Calculated properties

bare TiC(100) versus amorphous HfO2 with 6.7 OH per nm², initial uptake of MoO2Cl2 after the inhibitor butanethiol (100 Pa; a full layer wherever it stays), precursor at 10 Pa by transition-state theory on r²SCAN+rVV10 (no better than guessing on published processes) (remark: this method missed its lab check on sticking probabilities; first steps on ideal surfaces, not a film's selectivity; one patch of a glass that a learned potential made; the limits are for a further step that takes 1 s or no time; this approach missed its lab check on selectivity) -> lower bound on log₁₀(r_TiC(100)/r_HfO2) at 250 °C 0.0, upper-bound log10 uptake-rate ratio TiC(100)/HfO2 at 250 °C 3.6